Calculated properties

HoCrO4Br (P-1)
functional: r²SCAN+U
calculated density: 5.31 g/cm³
formation energy ΔEcp relative to the most competing phases: 32 meV atom⁻¹

intermetallic Ti3Mn (Fm-3m)
functional: r2SCAN meta-GGA
calculated density: 4.99 g/cm³
formation energy ΔEcp relative to the most competing phases: -2 meV atom⁻¹
cohesive energy (E_coh): 4.38 eV per atom
electronic density of states at the Fermi level N(EF): 0.93 per eV per atom

BaMnS2 (barium manganese sulfide) (Pnma)
functional: r2SCAN meta-GGA
calculated density: 4.19 g/cm³
formation energy ΔEcp relative to the most competing phases: -11 meV atom⁻¹
cohesive energy (E_coh): 4.61 eV per atom
expt.: density 4.19 g/cm³ (SrZnO2 type, X-ray diffraction)

Cu2NiSiO5 (P1)
functional: r²SCAN+U
calculated density: 4.87 g/cm³
formation energy ΔEcp relative to the most competing phases: 189 meV atom⁻¹

MgVO2 (magnesium vanadium oxide) (R-3m)
functional: r²SCAN+U
calculated density: 4.61 g/cm³
formation energy ΔEcp relative to the most competing phases: -1 meV atom⁻¹

B2 ScZn (Pm-3m)
functional: r2SCAN meta-GGA
calculated density: 4.96 g/cm³
formation energy ΔEcp relative to the most competing phases: -56 meV atom⁻¹
cohesive energy (E_coh): 3.16 eV per atom
electronic density of states at the Fermi level N(EF): 0.75 per eV per atom

intermetallic Sc3TaZn3 (R3m)
functional: r2SCAN meta-GGA
calculated density: 6.37 g/cm³
formation energy ΔEcp relative to the most competing phases: 273 meV atom⁻¹
cohesive energy (E_coh): 3.57 eV per atom
electronic density of states at the Fermi level N(EF): 0.58 per eV per atom

ZnInPS (R3m)
functional: r2SCAN meta-GGA
calculated density: 4.40 g/cm³
formation energy ΔEcp relative to the most competing phases: 67 meV atom⁻¹
cohesive energy (E_coh): 3.17 eV per atom

Y4GeS3 (Pm-3m)
functional: r2SCAN meta-GGA
calculated density: 4.89 g/cm³
formation energy ΔEcp relative to the most competing phases: 9 meV atom⁻¹
cohesive energy (E_coh): 5.68 eV per atom
electronic density of states at the Fermi level N(EF): 0.30 per eV per atom

tokyoite (Ba2MnV2O8(OH))
functional: r²SCAN+U
calculated density: 4.66 g/cm³
formation energy ΔEcp relative to the most competing phases: -21 meV atom⁻¹

BiIrS (bismuth iridium sulfide) (P2_13)
functional: r2SCAN meta-GGA
calculated density: 12.16 g/cm³
formation energy ΔEcp relative to the most competing phases: -31 meV atom⁻¹
cohesive energy (E_coh): 4.46 eV per atom
expt.: density 12.41 g/cm³ (pyrite type, 298 K, ordered, X-ray density)

intermetallic ScCoAl (Cmcm)
functional: r2SCAN meta-GGA
calculated density: 4.66 g/cm³
cohesive energy (E_coh): 4.57 eV per atom
electronic density of states at the Fermi level N(EF): 0.635 per eV per atom

intermetallic UCoNi (Imma), spin-paired calculation
functional: r2SCAN meta-GGA
calculated density: 14.36 g/cm³
cohesive energy (E_coh): 5.03 eV per atom
electronic density of states at the Fermi level N(EF): 2.238 per eV per atom

LiAlAs2O7 (C2)
functional: r²SCAN+rVV10
calculated density: 4.18 g/cm³
formation energy ΔEcp relative to the most competing phases: -1 meV atom⁻¹
cohesive energy (E_coh): 4.89 eV per atom
expt.: LiAlAs2O7 (monoclinic): density 4.146 g/cm³ (calculated from lattice parameters, X-ray)

ZnCo3Fe8O16 (zinc cobalt iron oxide) (P-4m2)
functional: r²SCAN+U
calculated density: 5.20 g/cm³
formation energy ΔEcp relative to the most competing phases: 8 meV atom⁻¹

YAsP4 (P2_1/m)
functional: r2SCAN meta-GGA
calculated density: 3.77 g/cm³
formation energy ΔEcp relative to the most competing phases: 15 meV atom⁻¹
cohesive energy (E_coh): 4.05 eV per atom

LiCuAl2S4 (lithium copper aluminum sulfide) (I-4)
functional: r2SCAN meta-GGA
calculated density: 2.77 g/cm³
formation energy ΔEcp relative to the most competing phases: 6 meV atom⁻¹
cohesive energy (E_coh): 4.27 eV per atom

NbVO4 (niobium vanadium oxide) (P2_1/c)
functional: r²SCAN+U
calculated density: 5.31 g/cm³
formation energy ΔEcp relative to the most competing phases: 19 meV atom⁻¹

Ag6CuF12 (silver copper fluoride) (R-3)
functional: r2SCAN meta-GGA
calculated density: 5.79 g/cm³
formation energy ΔEcp relative to the most competing phases: 10 meV atom⁻¹
cohesive energy (E_coh): 3.03 eV per atom
electronic density of states at the Fermi level N(EF): 0.35 per eV per atom

Sn3O4 (tin oxide) (P2_1/c)
functional: r²SCAN+rVV10
calculated density: 6.18 g/cm³
formation energy ΔEcp relative to the most competing phases: 25 meV atom⁻¹
cohesive energy (E_coh): 4.76 eV per atom

Pt5Se2 (platinum selenide) (C2/c)
functional: r2SCAN meta-GGA
calculated density: 15.06 g/cm³
formation energy ΔEcp relative to the most competing phases: 206 meV atom⁻¹
cohesive energy (E_coh): 4.82 eV per atom
electronic density of states at the Fermi level N(EF): 0.60 per eV per atom

intermetallic La3NiAu3 (Imm2)
functional: r²SCAN+rVV10
calculated density: 10.13 g/cm³
formation energy ΔEcp relative to the most competing phases: 38 meV atom⁻¹
cohesive energy (E_coh): 4.84 eV per atom
electronic density of states at the Fermi level N(EF): 0.69 per eV per atom

LaPd2Te2 (lanthanum palladium telluride) (Pnma)
functional: r2SCAN meta-GGA
calculated density: 8.15 g/cm³
formation energy ΔEcp relative to the most competing phases: 29 meV atom⁻¹
cohesive energy (E_coh): 4.38 eV per atom
electronic density of states at the Fermi level N(EF): 0.32 per eV per atom

La4ZnTe3 (lanthanum zinc telluride) (R-3m)
functional: rev-vdW-DF2
calculated density: 6.37 g/cm³
formation energy ΔEcp relative to the most competing phases: 57 meV atom⁻¹
electronic density of states at the Fermi level N(EF): 0.70 per eV per atom